Simulation summary

At the PBE0-D3(BJ)//ωB97X-D3(BJ) level, gaseous IrO2F (name: fluorodioxoiridium) (remark: not checked against measurements) shows an adiabatic ionization energy of 10.78 eV, an E(neutral) − E(anion) with both at the neutral equilibrium geometry of 2.36 eV, an EA_adiab of 2.67 eV and an anion VDE of 2.94 eV.
At the ωB97M-V//ωB97X-D3(BJ) level, gaseous O3 (name: ozone) (remark: not checked against measurements; spin-contaminated; DFT may falsely share the charge between the ion's pieces) shows an adiabatic ionization energy (the cation is much stretched) of 12.20 eV.
According to B2GP-PLYP-D3(BJ)//ωB97X-D3(BJ), gaseous AlCl3(PH3) (name: trichloro(phosphine)aluminium) (remark: not checked against measurements; DFT may falsely share the charge between the ion's pieces) has an adiabatic IE to a weakly bound cationic complex of fragments of 9.91 eV.
At the PBE0-D3(BJ)//ωB97X-D3(BJ) level, gaseous RuI3 (name: ruthenium triiodide) (remark: not checked against measurements; a ground state's spin is unsure) shows an adiabatic ionization energy of 8.34 eV.
At the CCSD(T)//ωB97X-D3(BJ) level, gaseous CHI3 (name: triiodomethane) (remark: not checked against measurements) shows an adiabatic ionization potential with rearrangement of the cation of 9.07 eV, an E(neutral) − E(anion) with both at the neutral equilibrium geometry of 0.92 eV, an EA_adiab of 1.52 eV and an anion VDE of 2.31 eV.
At the PBE0-D3(BJ)//ωB97X-D3(BJ) level, gaseous CoF(NH2) (name: amidofluorocobalt) (remark: not checked against measurements; a ground state's spin is unsure) shows an adiabatic ionization energy of 9.14 eV.
At the r2SCAN-D4//ωB97X-D3(BJ) level, gaseous Al(iPr) (name: isopropylaluminium) shows an adiabatic ionization energy of 6.99 eV.
At the ωB97M-V//ωB97X-D3(BJ) level, gaseous SiCl(NEtMe) (name: chloro(ethylmethylamido)silicon) (remark: not checked against measurements) shows an adiabatic ionization energy of 8.47 eV.
At the PBE0-D3(BJ)//ωB97X-D3(BJ) level, gaseous AlCl2 (name: aluminium dichloride) shows an adiabatic ionization energy of 7.94 eV.
At the r2SCAN-D4//ωB97X-D3(BJ) level, gaseous 1,3-C4H6 (name: 1,3-butadiene) shows an adiabatic ionization energy of 8.62 eV.
According to PBE0-D3(BJ)//ωB97X-D3(BJ), gaseous TaCl5(PH3) (name: pentachloro(phosphine)tantalum) (remark: not checked against measurements; DFT may falsely share the charge between the ion's pieces) has an adiabatic IE to a weakly bound cationic complex of fragments of 9.26 eV.
At the ωB97M-V//ωB97X-D3(BJ) level, gaseous BCl2 (name: boron dichloride) shows an adiabatic ionization energy of 7.20 eV.
According to r2SCAN-D4//ωB97X-D3(BJ), gaseous LaCl2I (name: dichloroiodolanthanum) (remark: not checked against measurements) has an adiabatic ionization energy of 8.94 eV and an EA_adiab of 1.69 eV.
At the r2SCAN-D4//ωB97X-D3(BJ) level, gaseous Mn(MeCp)(CO)3 (name: tricarbonyl(methylcyclopentadienyl)manganese) (remark: the double hybrid and the other functionals disagree) shows an adiabatic ionization energy of 7.77 eV.
According to B2GP-PLYP-D3(BJ)//ωB97X-D3(BJ), gaseous Mo(allyl)3 (name: tris(allyl)molybdenum) (remark: not checked against measurements; a ground state's spin is unsure) has an adiabatic ionization energy of 6.21 eV.
At the B2GP-PLYP-D3(BJ)//ωB97X-D3(BJ) level, gaseous ScMe (name: methylscandium) (remark: not checked against measurements) shows an adiabatic ionization energy of 6.21 eV, an E(neutral) − E(anion) with both at the neutral equilibrium geometry of 0.39 eV, an EA_adiab of 0.53 eV and an anion VDE of 0.65 eV.